{"formula": "Ag₃CuIn₄Te₈(001) slab", "sg": "P4̄", "case": "terminated by a half layer of AgIn over 2 Te, AgIn, 2 Te and CuIn", "xc": "r2SCAN+rVV10", "γ_avg [J/m^2]": 0.56, "mean direction-averaged surface stress (tensile positive) [N/m]": 0.9}